DFT results

Q: What does optB88-vdW//r²SCAN+rVV10 give for an inhibitor layer of 1,2-ethanedithiol (bound by ethanedithiol → C2H5S2* + ½ H2) on clean Cu(111) (lateral cell area: 1.48 nm²) (remark: r2SCAN+rVV10 missed its lab check on layers' densities and losses)?
A: The mean reaction energy of the molecules added between 0 and 0.7 per nm² is -1.50 eV, the mean reaction energy of the molecules added between 0.7 and 1.3 per nm² is -1.48 eV, the mean reaction energy of the molecules added between 1.3 and 2 per nm² is -1.45 eV, the mean reaction energy of the molecules added between 2 and 2.7 per nm² is -1.48 eV, the mean reaction energy of the molecules added between 2.7 and 3.4 per nm² is -1.34 eV and the mean reaction energy of the molecules added between 3.4 and 4 per nm² is -1.06 eV.

Task: estimate the ωB97M-V//r²SCAN+rVV10 result for an inhibitor layer of dichlorodimethylsilane (bound by SiMe2Cl2 + H* → SiC2H6Cl* + HCl) on amorphous Al2O3 with 7.2 OH per nm² (1.11 nm² cell) (remark: r2SCAN+rVV10 missed its lab check on layers' densities and losses; one patch of a glass that a learned potential made; the slab has a lower form).
Answer: mean reaction energy of the molecules added between 0 and 0.9 per nm² -0.78 eV, mean reaction energy of the molecules added between 0.9 and 1.8 per nm² -0.86 eV, mean reaction energy of the molecules added between 1.8 and 2.7 per nm² -0.48 eV, mean reaction energy of the molecules added between 2.7 and 3.6 per nm² -0.08 eV and mean reaction energy of the molecules added between 3.6 and 4.5 per nm² 2.03 eV

Task: estimate the BEEF-vdW on rev-vdW-DF2 geometries result for an ordered monolayer of the amine C4H11N (R-NH2 → RNH2*, R = butyl) on bare monoclinic HfO2(001) substrate (remark: not checked against measurements; a small difference, which magnifies errors; at one density or more, includes a rearrangement of the surface).
Answer: ΔE per added molecule (2.53 → 3.79 molecules/nm², ΔE < 0 favorable) -0.9 eV

Task: estimate the rev-vdW-DF2 result for an ordered monolayer of the silanetriol C11H26O3Si (O-H* + R-Si(OH)3 → O-Si(OH)2R* + H2O, R = undecyl) on α-cristobalite SiO2(101) with 4.9 single silanols per nm² (remark: not checked against measurements; the silanes aren't cross-linked; a small difference, which magnifies errors).
Answer: ΔE per added molecule (2.45 → 4.90 molecules/nm², ΔE < 0 favorable) -1.4 eV

Task: estimate the rev-vdW-DF2 result for an ordered monolayer of the carboxylic acid C13H26O2 (R-COOH → RCOO* + ½ H2, R = dodecyl) on clean Mo(110) (remark: not checked against measurements; a small difference, which magnifies errors; at one density or more, a carboxylate has bent over, and binds through its carbon too).
Answer: ΔE per added molecule (3.58 → 4.09 molecules/nm², ΔE < 0 favorable) -2.7 eV and ΔE per added molecule (4.09 → 4.77 molecules/nm², ΔE < 0 favorable) -3.2 eV

Task: estimate the rev-vdW-DF2//r²SCAN+rVV10 result for an inhibitor layer of butanal (bound by butanal → C4H7O* + ½ H2) on bare Ru(0001) (1.57 nm² cell) (remark: r2SCAN+rVV10 missed its lab check on layers' densities and losses).
Answer: mean reaction energy of the molecules added between 0 and 0.6 per nm² -1.35 eV, mean reaction energy of the molecules added between 0.6 and 1.3 per nm² -1.26 eV, mean reaction energy of the molecules added between 1.3 and 1.9 per nm² -1.40 eV, mean reaction energy of the molecules added between 1.9 and 2.5 per nm² -1.22 eV, mean reaction energy of the molecules added between 2.5 and 3.2 per nm² -0.93 eV and mean reaction energy of the molecules added between 3.2 and 3.8 per nm² -0.95 eV

Q: What does BEEF-vdW on rev-vdW-DF2 geometries give for an ordered monolayer of the phosphonic acid C2H7O3P (R-PO(OH)2 → RPO3H* + ½ H2, R = ethyl) on bare W(110) (remark: not checked against measurements; a small difference, which magnifies errors)?
A: The ΔE per added molecule (3.54 → 4.04 molecules/nm², ΔE < 0 favorable) is -1.6 eV and the ΔE per added molecule (4.04 → 4.72 molecules/nm², ΔE < 0 favorable) is -2.9 eV.